First-principles data

Ba2AlTaO6 (Fm-3m) by DFT (PBEsol) => Poisson's ratio from the Hill-averaged bulk and shear moduli 0.252, polycrystalline longitudinal sound velocity 6.417 km/s, transverse elastic wave velocity in the polycrystal 3.697 km/s, elastic Debye temperature θ_D 526.3 K
SrTaIr2Al (I-4m2) by LAK => DOS within ~0.2 eV of E_F 0.603 states/eV per atom
GaGeO3 (P-31m, #162), -2.4% uniaxial strain along [11-20] by r2SCAN meta-GGA => calculated band gap 3.11 eV
Au3Co2NiO6 (C2/m, #12) by PBEsol+SOC (remark: not the ground state) => magnetic moment per atom 0.09 μB/atom
Cd7S2Se2Te3 (R3m, #160) by r²SCAN+SOC => calculated E_g (direct) 0.166 eV
Co2Mn3O8 (P6_3mc, #186) by r2SCAN meta-GGA (remark: not the ground state; doubtful: the cell isn't fully relaxed) => calculated band gap 0.51 eV
BaCdPt2 (R-3m, #166) by WC => DOS within ~0.2 eV of E_F 0.459 states/eV per atom, mean Fermi velocity ⟨v_F⟩ 6.393 10⁵ m/s
CN3RuW3 (P-6m2, #187) by DFT (PBEsol) => frequency of the lowest Γ-point optical mode (negative values denote imaginary frequencies) -150.4 cm-1
Li3S3Sc2Te3Y (P31m, #157), -1.6% biaxial strain in the (10-10) plane by DFT (PBEsol) (remark: without LO-TO splitting) => highest Γ-point phonon frequency 414 cm-1
zinc-blende InP (F-43m) by r2SCAN meta-GGA => Poisson's ratio from the Hill-averaged bulk and shear moduli 0.284, theoretical Vickers hardness (H_v, empirical model) 5.240 GPa, polycrystalline longitudinal sound velocity 4.943 km/s, transverse elastic wave velocity in the polycrystal 2.716 km/s, elastic Debye temperature θ_D 305.3 K; vs expt.: Poisson's ratio 0.36, microindentation hardness 4.3 GPa (300 K), longitudinal speed of sound 5.13 km/s (zincblende, 300 K), transverse speed of sound 3.1 km/s (zincblende, 300 K), Debye temperature 420 K (zincblende, 273 K, calorimetric)
S5SeW2Zr (Cm, #8), +2.25% biaxial strain in the (001) plane by optPBE-vdW => V/N 21.7 Å³ per atom
CdSe3TeZn3 (Cm, #8) by PET-OMAD-S (machine-learned potential) => E_f -0.54 eV per atom